First-principles data

## ordered SrGaAlTe2.5S1.5 (P1)
GGA-PBEsol results
directionally averaged hole effective mass (harmonic mean): 0.745 m_e
Voigt–Reuss–Hill shear modulus: 16.56 GPa
VRH Young's modulus: 41.50 GPa
maximum phonon frequency at Γ (simulation cell): 428.9 cm^-1
enthalpy of mixing ΔH_mix from the P4/nbm end members SrGaAlTe4 and SrGaAlS4: 37.44 meV atom⁻¹
Poisson's ratio νH in the Hill approximation: 0.253

## PbSi5C6 (C222)
GGA-PBEsol results
directionally averaged hole effective mass (harmonic mean): 0.494 m_e
Voigt–Reuss–Hill shear modulus: 152.3 GPa
VRH Young's modulus: 363.6 GPa
Poisson's ratio νH in the Hill approximation: 0.194
aggregate compressional wave velocity VP: 8.857 km s⁻¹

## Na2AlI3 (Immm)
GGA-PBEsol results
directionally averaged hole effective mass (harmonic mean): 0.408 m_e
Voigt–Reuss–Hill shear modulus: 8.24 GPa
VRH Young's modulus: 21.45 GPa
Poisson's ratio νH in the Hill approximation: 0.302
aggregate compressional wave velocity VP: 2.780 km s⁻¹

## KNa2LaI6 (R3)
r2SCAN meta-GGA results
remark: doubtful
directionally averaged hole effective mass (harmonic mean): 1.381 m_e

## AgMg2GaSe4 (I-42m)
GGA-PBEsol results
directionally averaged hole effective mass (harmonic mean): 0.408 m_e
Voigt–Reuss–Hill shear modulus: 16.20 GPa
VRH Young's modulus: 44.13 GPa
C11: 67.84 GPa
C12: 48.38 GPa

## SrLiSb (P-6m2)
optB88-vdW results
directionally averaged hole effective mass (harmonic mean): 0.400 m_e
Voigt–Reuss–Hill shear modulus: 23.24 GPa
VRH Young's modulus: 56.46 GPa
C11: 77.99 GPa
C12: 18.98 GPa

## Li2LaRhO4 (P2/m)
GGA-PBEsol results
directionally averaged hole effective mass (harmonic mean): 3.603 m_e
Voigt–Reuss–Hill shear modulus: 38.34 GPa
VRH Young's modulus: 100.8 GPa
Poisson's ratio νH in the Hill approximation: 0.314
aggregate compressional wave velocity VP: 4.931 km s⁻¹

## Sr2LaTaO6 (R-3)
r2SCAN-L results
remark: doubtful
directionally averaged hole effective mass (harmonic mean): 3.327 m_e